DFT results

When rutile GeO₂ is calculated with DFT (PBEsol), the distance from O to Ge (the 2 nearest Ge) is 1.90 Å, the stretching force constant between O and Ge (the 2 nearest Ge) is 8.0 eV/Å², the distance from O to Ge (the 3rd nearest Ge) is 1.93 Å, the stretching force constant between O and Ge (the 3rd nearest Ge) is 5.4 eV/Å², the distance from O to O (the nearest O) is 2.44 Å and the stretching force constant between O and O (the nearest O) is 6.6 eV/Å².